Computed values

Formula & Symmetry & Case & Theory & Remark & Formation energy [eV/atom] \\
\hline
TaWMo & Fmm2 & - & MACE-MPA-0 (machine-learned potential) & - & -0.09 \\
TaGeTe₄ & Cmc2₁, No. 36 & isolated sheet, 1-layer slab & r²SCAN & doubtful: it includes the strain energy of another functional's geometry & -0.19 \\
Hf₅MoSi₄ & P4/m, No. 83 & - & PET-OMat-S (machine-learned potential) & - & -0.78 \\
CdHg4SSe4 & I-4m2 & - & r²SCAN+SOC & doubtful: it includes the strain energy of another functional's geometry & -0.37 \\